Computed values

At the one-shot HSE06 on r2SCAN+rVV10 orbitals and geometries level, an unsupported 6-cation-layer slab model of the (11-20) surface of α-Al2O3 (corundum, R-3c) (Miller indices referred to a 4.8 × 4.8 × 13.0 Å cell, under -2% biaxial strain, clean surfaces) (remark: not checked against measurements; the k-mesh can miss a band edge) shows an ionisation energy I (mean of top and bottom faces) of 7.91 eV, an average electron affinity (EA) of the top and bottom surfaces of 2.69 eV and a theoretical electronic band gap (counting any surface states) of 5.22 eV.
At the transition-state theory on optB88-vdW//r2SCAN+rVV10 level, the reaction Ru(EtCp)(dmpd) → Ru(EtCp)* + dmpd* (Ru(EtCp)(dmpd) = (2,4-dimethylpentadienyl)(ethylcyclopentadienyl)ruthenium) on clean TiN (100) facet (10 Pa gas pressure, 1.16 nm² cell) (remark: r2SCAN+rVV10 missed its lab check on sticking probabilities; a higher saddle may lie on the way; crowded by its periodic images) shows an Ea(from adsorbed state, 250 °C) in the Arrhenius rate law of 1.15 eV, a base-10 logarithm of the unimolecular rate constant from the adsorbed state in s⁻¹ at 250 °C of 1.5, a log10 kr (reverse reaction, kr in s⁻¹) at 250 °C of 1.3 and a log10 of the one-way (forward) rate per site in s⁻¹ at 250 °C, with no reverse reaction of -1.6.
At the CCSD(T)//ωB97X-D3(BJ) level, the removal of OH from gaseous Hf(OH)4 to leave Hf(OH)3 (remark: not checked against measurements) shows a 0 K bond dissociation energy of 5.65 eV.
At the optB88-vdW on rev-vdW-DF2 geometries level, an ordered monolayer of the phosphonic acid C12H27O3P (R-PO(OH)2 → RPO3* + H2, R = dodecyl) on clean Au(111) (areal density 3.92 nm⁻², 2-molecule supercell) (remark: not checked against measurements; without the herringbone reconstruction) shows a per-molecule reaction energy ΔEr (from the uncoated surface and gaseous reactant, ΔEr < 0 favorable) of -0.17 eV.